Compound & Space group & Case & Functional & Result & measured \\
\hline
GeSeTe & P3m1 & sheet, 4 layers & r2SCAN+D3(BJ) & D(E) averaged from about 0.2 eV below to about 0.2 eV above E_F 0.519 states/eV per atom & - \\
ScBi2SbSe6 & Cm & sheet, 2 layers & HSE06+D3 & calculated lowest direct band-gap energy E_dir 1.404 eV; hole conductivity effective mass (directional harmonic mean) 0.751 m0 & - \\
Sc2IrCo & Fm-3m & (110) surface, 4.4 Å film & r2SCAN meta-GGA & net magnetization 0.22 μ_B/atom & - \\
tetragonal FeCo₄ intermetallic & No. 87 & - & PET-OMat-S (machine-learned potential) & V/N 11.2 A^3/atom & - \\
Pb2OF2 & P42/nmc & (100) surface, 16.3 Å film & HSE06 hybrid DFT & calculated lowest direct band-gap energy E_dir 4.329 eV & - \\
Cd4SiSe6 & Cc & In substituting for Si, 1 in 4 & HSE06 hybrid DFT & calculated width of the largest electronic gap close to E_F 0.753 eV; calculated E_LUMO − E_HOMO 0.000 eV; maximum spin magnetic moment on a single atom 0.335 Bohr magnetons & undoped Cd4SiSe6 (Cc): band gap = 1.74 eV (single crystal, direct, photocurrent quantum yield spectra) \\
tetragonal ordered ZnS₀.₇₅Te₀.₂₅ & No. 115 & neutral S vacancy (VS) (site 2 of 2), 32-atom cell, μ_i = μ_i(pure element) & MACE-MPA-0 (machine-learned potential) & formation energy E_f 3.61 eV & - \\
tetragonal NbCoAl intermetallic & No. 107 & substitutional Hf on the Nb site (HfNb), 1/9 substitution & GGA-PBEsol & D(E) averaged from about 0.4 eV below to about 0.4 eV above E_F 0.863 states/eV per atom; spin polarisation of the electronic states near the Fermi level -0.24 %; total spin magnetic moment of the cell 0.460 Bohr magnetons; maximum spin magnetic moment on a single atom 0.103 Bohr magnetons & - \\